| formula | symmetry | system | method | remark | result |
|---|---|---|---|---|---|
| H-covered Ru(0001) (θ = 1 ML, fcc sites) | - | N atom (in C16H40N4Ta, which has no bond to the surface; bonded to 2 C and Ta; one of 2 alike) of reacted Ta(NtBu)(NEt2)3 (turned into C16H40N4Ta (with H from the slab, with no bond to the surface)), adsorbed at a surface density of 0.63 × 10¹⁴ per cm² | RPBE ΔSCF on r²SCAN+rVV10 geometries | its lab check passed, but had no case like this; other products may be lower; the hole is probably overscreened in this small cell; a charge-transfer final state, so the main line may lie higher | binding energy of the N 1s photoemission line (zero at the Fermi level, calibrated using one measured line) 398.82 eV |
| amorphous GaZnO_x (Ga/Zn = 1/1) | - | Ga atom (bonded to 5 O; to 4 O without the defect; 3.74 Å from the defect) at an O vacancy (charge +2; the missing O was bonded to 2 Ga and 1 Zn; nearest metals Zn at 2.0 Å, Ga at 2.2 Å, Ga at 2.9 Å, Zn at 3.3 Å and Ga at 3.5 Å) | r²SCAN | such values missed their lab check; a learned potential made the glass | ⁷¹Ga quadrupolar coupling constant C_Q -17.9 MHz; quadrupole asymmetry parameter η 0.69 |
| 4H-SiC | P63mc | C on Si's site next to P on Si's site, 4H polytype, charge 0, spin 1/2, on the quasi-cubic site of Si and the quasi-cubic site of Si, about C1 symmetry, nucleus: Si with 4 C at 1.88 to 1.90 Å, 2.68 Å from the atom with the most spin | DD-PBE0 on HSE06 geometries | this charge is never the stable one; the isotropic part lacks core polarization | ²⁹Si a_iso -39.0 MHz; anisotropic ²⁹Si hyperfine constant b (A∥ = a + 2b) -2.53 MHz |
| protonolysis reaction W(CH3)5(OH)(g) + H2O(g) → W(CH3)4(OH)2(g) + CH4(g) | - | - | transition-state theory with Eckart tunneling on PW6B95-D3(BJ)//ωB97X-D3(BJ) | the same calculation in ωB97M-V missed its lab check on rates | log₁₀ of the rate coefficient in cm³ molecule⁻¹ s⁻¹ at 100 °C in the high-pressure limit -21.1; log₁₀ of the rate coefficient in cm³ molecule⁻¹ s⁻¹ at 200 °C in the high-pressure limit -19.8; log₁₀ of the rate coefficient in cm³ molecule⁻¹ s⁻¹ at 300 °C in the high-pressure limit -18.9; log₁₀ of the rate coefficient in cm³ molecule⁻¹ s⁻¹ at 400 °C in the high-pressure limit -18.3 |
| interstitial H in amorphous In-Mg-Zn oxide (In:Mg:Zn = 3:1:2) | - | mean over sites | r²SCAN | a learned potential made the glass; not checked against measurements; the RPA puts such levels lower in energy; some of its traps are shallow in r2SCAN, and may ionise in a larger cell | (+1/-1) transition level below the conduction band -0.88 eV; E_C − ε(+1/-1) after any downhill hop in each charge state -0.91 eV |
| c-BN:Be (F-43m) with Be_B on 3.12% of B sites, 2.7×10²¹ cm⁻³ | - | periodic neutral impurities, r2SCAN lattice of the undoped host, spin-orbit coupling neglected | LAK on r²SCAN geometries | not checked against measurements | band velocity at E_F normalised to the undoped value after correction for band folding by the dopant array 0.95; Bloch character of the unfolded band at the Fermi energy 89 %; beryllium admixture in the band at the Fermi energy 2.7 %; contribution of the replaced host atom to the band at the Fermi surface before doping 0.5 % |
| clean (111) surface of aluminum | - | W atom (bonded to 6 F, and to Al of the surface) of intact adsorbed WF6, adsorbed at a surface density of 0.91 × 10¹⁴ per cm² | PBEsol ΔSCF on r²SCAN+rVV10 geometries | not checked against measurements; partly dissociated, with a bond stretched by over 18%; at best metastable, as a reacted form is lower; about the mean of a spin-split line; less sure for a transition metal in a compound | W 4f7/2 BE shift from W with 6 bonded F neighbors in WF6 vapor (WF of the adsorbate-free surface added) -7.80 eV |
| an extra Ru atom in amorphous CaMgSi2O6 | - | charge +3, mean over cells' lowest sites | r²SCAN | this method missed its lab check; a learned potential made the glass | nearest-neighbor distance of Ru 1.98 Å |
| gaseous AsH2Et | - | name: ethylarsine | binary-encounter-Bethe (BEB) theory on G0W0 levels//ωB97X-D3(BJ) | not checked against measurements | total ionization cross section at an incident electron energy of 10 eV 0.0992 Å²; total ionization cross section at an incident electron energy of 12 eV 0.561 Å²; total ionization cross section at an incident electron energy of 15 eV 1.96 Å²; total ionization cross section at an incident electron energy of 20 eV 4.63 Å²; total ionization cross section at an incident electron energy of 30 eV 8.27 Å²; total ionization cross section at an incident electron energy of 50 eV 10.8 Å² |
| Mo3Si (molybdenum silicide) | Pm-3n | interstitial germanium (Ge_i) diffusion | r²SCAN | - | Bader charge on Ge in the most stable configuration -1.15 e; magnetic moment of Ge in the lowest-energy state 0 μ_B; relaxation volume in the lowest-energy state 21.8 Å^3; shortest Ge–Si interatomic distance in the most stable configuration 2.13 Å; shortest Ge–Mo interatomic distance in the most stable configuration 2.41 Å |
| a shorted capacitor of polar (Pca21) Hf0.5Zr0.5O2 (111) between Ir(111) electrodes | - | 6 cation planes thick, ordered alloy, fcc Ir strained to fit the film, abrupt single-domain model, polarization counted from cubic fluorite, with 1/2 O removed for each outermost cation at its top interface, polarized away from the top interface | RPBE on r²SCAN+rVV10 geometries | not checked against measurements | change in the top electron barrier on going from the stoichiometric to the off-stoichiometric interface -0.14 eV |
| formation of RhH(CH2CHCH2)(SiCl3)(CO)2 from Rh(CH2CHCH2)(CO)2 and SiHCl3 by gas-phase oxidative addition | - | - | transition-state theory with Eckart tunneling on ωB97M-V//ωB97X-D3(BJ) | this method missed its lab check on rates; overstated, as the saddle lies below the reactants; may be far slower at low pressure | log₁₀ of the rate coefficient in cm³ molecule⁻¹ s⁻¹ at 100 °C in the high-pressure limit -15.7; log₁₀ of the rate coefficient in cm³ molecule⁻¹ s⁻¹ at 200 °C in the high-pressure limit -15.7; log₁₀ of the rate coefficient in cm³ molecule⁻¹ s⁻¹ at 300 °C in the high-pressure limit -15.6; log₁₀ of the rate coefficient in cm³ molecule⁻¹ s⁻¹ at 400 °C in the high-pressure limit -15.6 |
| gas-phase dissociative ionization e⁻ + Mo(NtBu)(NH2) → Mo(NtBu)⁺ + NH2 + 2 e⁻ | - | - | CCSD(T)//ωB97X-D3(BJ) | not checked against measurements | thermochemical onset at 0 K 9.97 eV |
| (111) face of bare palladium | - | ordered monolayer of the thiol C10H5F17S (R-SH → RS* + ½ H2, R = 1H,1H,2H,2H-perfluorodecyl), 1-molecule cell, 2.54 molecules/nm² | rev-vdW-DF2 | this kind of calculation missed its lab check; r2SCAN+rVV10's magnetism here may be an artefact; such changes were mostly too negative | overlayer-induced change in work function ΔW -0.31 eV |
| reconstructed m-HfO2(001) (initially bare) with 11.4 per nm² of O→2 F substitutions | - | recoil ejection of HfF4 from the surface, E_kick = 19.1 eV away from the surface along its normal, on HfF4 as a whole incl. bridging ligands, single run, 2 Hf-O, 1 Hf-F and 4 F-Hf anchoring bonds, Hf 1.22 Å below the topmost atom, 1.06 nm² cell, 0 K | r²SCAN molecular dynamics | may be off, as the trajectory didn't conserve energy well | outward z-displacement of HfF4 at time 363.11 fs 6.53 Å; outward z-displacement of HfF4 at time 410.8 fs 7.03 Å; outward z-displacement of HfF4 at time 456.25 fs 7.52 Å |
| lone In ad-atom on W(100) | - | - | RPBE | the same calculation in r2SCAN+rVV10 missed its lab check on metal adatoms | adatom binding energy relative to the free atom (negative = bound) -3.042 eV |
| BN | F-43m | vacancy–hydrogen defect pair (Vac_B–H_i), charge -1, spin 1/2, about Cs symmetry, nucleus: N with 3 B at 1.52 to 1.53 Å, with the most spin | DD-PBE0 on HSE06 geometries | - | isotropic hyperfine parameter A_iso of ¹⁴N 44.3 MHz; ¹⁴N anisotropic hyperfine constant b (A∥ = a + 2b) 33.9 MHz; e²Qq/h (¹⁴N) 2.51 MHz; N↑ − N↓ in the atom's Voronoi cell 0.621 electrons |
| interfacial Pd in the Cu(111)/TaN(111) coincidence cell (rocksalt TaN terminated by Ta) | - | A = 0.72 nm² per solute, coincidence lattice of 13:9 surface meshes, azimuthal rotation 13.9°, TaN strained by -2.3% and -2.3% | r²SCAN | this method missed its lab check; an idealized interface, with no sites tried inside the TaN; the partner has distorted; the conductor would break within itself first | Rice-Wang change in cleavage work per impurity atom (negative when embrittling), impurity left on the TaN side of the cleaved interface -0.64 eV; change in work of separation per unit area, solute on the TaN fracture surface -0.14 J m-2 |
| clean m-ZrO2(-111) | - | N atom (bonded to 2 C and Zr, and to Zr of the surface; one of 2 alike) of intact adsorbed Zr(NMe2)4, adsorbed at a surface density of 0.75 × 10¹⁴ per cm² | r²SCAN+rVV10 | at best metastable, as a reacted form is lower | N–C bond length 1.46 Å; N–Zr bond length 2.25 Å; adsorbate–surface N–Zr bond length 2.31 Å; Δz above the uppermost heavy atom of the adsorbate-free surface 1.4 Å |
| polar orthorhombic Hf0.75Zr0.25O2 (space group 29) with cation-site Sr at 3.12% and compensating O vacancies on 1.56% of the O sublattice | - | fully relaxed Hf23Zr8SrO63 supercell, one special quasi-random structure | r²SCAN+rVV10 | - | average anion off-centering along the polar direction, relative to the fluorite sites 0.282 Å |
| polar orthorhombic HfO2 (space group 29) with cation-site Sc at 6.25% and compensating O vacancies on 1.56% of the O sublattice | - | +3% biaxial strain relative to the polar phase's (001) plane, lowest-energy orientation for this phase, one Hf30Sc2O63 SQS cell | r²SCAN | not checked against measurements | energy relative to the polar orthorhombic Pca2_1 film -26.6 meV per formula unit |
| an O vacancy in amorphous In-Ge oxide (In:Ge = 5:1) | - | - | DD-PBE0 | a learned potential made the glass; not checked against measurements; only 10 of 24 sites gave a value; in r2SCAN it would probably ionise first at most sites; a larger cell would probably lower r2SCAN's barrier at most sites | σ over sites of the lowest single-hop barrier for vacancy migration, charge 0 0.62 eV |
| free-standing fluorite (Fm-3m) CeO2(110) slab with 8 cation layers | - | HCl uptake: 2 per 42 Å² per face | r²SCAN+rVV10 | not checked against measurements; sensitive to the arrangement of H | cation interlayer distance d_1,2, counted from the higher-vacuum-level face 1.851 Å; cation interlayer distance d_2,3, counted from the higher-vacuum-level face 1.940 Å; cation interlayer distance d_3,4, counted from the higher-vacuum-level face 1.914 Å; cation interlayer distance d_4,5, counted from the higher-vacuum-level face 1.923 Å; cation interlayer distance d_5,6, counted from the higher-vacuum-level face 1.914 Å; cation interlayer distance d_6,7, counted from the higher-vacuum-level face 1.939 Å |
| the reaction CH2CHCH(CH2)O* + O* → CH2CCH(CH2)O* + OH* on Ir(100) | - | - | RPBE//rev-vdW-DF2 | - | E_act vs. separately adsorbed reactants 1.24 eV |
| aqueous oxidation of the Si-Si bond of Si(OH)3-SiH2PH2 (a cluster model of phosphorus-doped silicon) by H2O2 | - | reactants plus 3 explicit H2O, etchant conc. 1 M, multistep oxidative route | LC-ωPBE-D3(BJ)/SMD//B3LYP-D4 | this method missed its lab check; in ωB97M-V/SMD it lies below a neighboring minimum, so is no barrier from that side | free energy of the hydrogen-transfer transition state TS2 with respect to the isolated reactants at 25 °C 65.6 kJ/mol |
| first transition state of H3PO4-mediated Si-N bond cleavage in Si(NHSiH3)(OH)2-NHSiH3 (silicon nitride cluster) with H3O⁺ present, in water | - | 3 further explicit waters, etchant at 1 mol/L, its parts already together, associative path; at this point: Si-O forms | B3LYP-D4/C-PCM | - | internuclear distance of the scissile Si–N bond to the leaving group 1.701 Å; abs(ν_imag) 74 cm-1; Si-O distance (forming bond) 2.373 Å; forming bond–leaving group bond angle 80 ° |
| near-interface O vacancy in interface model 2 of GeO2 on Ge(001) | - | 1.5 Å into the Ge from interface 1, total charge 0, reaction: Ge-Ge + H2 → Ge-H + H-Ge | HSE06 | one path at one site in one model; the products have a lower arrangement; not checked against measurements | reverse energy barrier 1.34 eV; energy change of the reaction (products minus reactants) 1.21 eV |
| monoclinic Ga2O3 | - | nitrogen–sulfur defect pair (N_O–S_O), charge 0, spin 1/2, on the O site with 3 Ga at a mean 1.91 Å and the O site with 3 Ga at a mean 1.87 Å, about C1 symmetry, nucleus: S with 3 Ga at 2.19 to 2.28 Å, part of the defect, 3.21 Å from the atom with the most spin | HSE06 | this charge is never the stable one; the isotropic part lacks core polarization | isotropic component of the sulfur-33 hyperfine interaction 0.09 MHz; ³³S axial hyperfine coupling constant b (where A∥ = a + 2b) 3.06 MHz |
| VSi2 | P6222 | randomly placed Si vacancies, 3.2 per 100 lattice sites, or 5% of the Si sites, begun with parallel moments, atoms at rest, averaged over directions | LDA + Kubo-Greenwood on PBEsol geometries | the host has few or slow carriers, so it may be off severalfold | ρ_0↑ (↑ = spin parallel to the starting moments) 250 micro-ohm cm; residual resistivity ρ_↓ of the spin channel antiparallel to the initial magnetic moments 250 micro-ohm cm |
| the first intermediate in the aqueous cleavage of the Si-Si bond of SiF3-Si(SiH3)2GeH3 (a cluster model of SiGe) by HF2⁻ | - | 3 further explicit waters, etchant at 1 mol/L, associative path; at this point: adduct | B3LYP-D4/C-PCM | - | Si-Si bond distance (bond to the leaving group) 2.346 Å |
| β-phase Si3N4(0001) at coverages of 6.0 NH2 nm⁻² and 6.0 NH nm⁻² | - | reaction N-H* + Ta(NtBu)(NMe2)3 → N-Ta(NtBu)(NMe2)2* + HNMe2 (first ligand exchange), simulation cell of area 1.50 nm² | HSE06-D3(BJ)//r²SCAN+rVV10 | - | E_LUMO − E_vac of the slab after reaction, with any gaseous byproduct removed -0.82 eV |
| bare Ni(111) | - | ordered monolayer of the thiol C11H25NS (R-SH → RS* + ½ H2, R = 11-aminoundecyl), 4.81 molecules per nm², 1 per cell | BEEF-vdW on rev-vdW-DF2 geometries | this kind of calculation missed its lab check; such changes were mostly too negative | overlayer-induced change in work function ΔW -2.19 eV |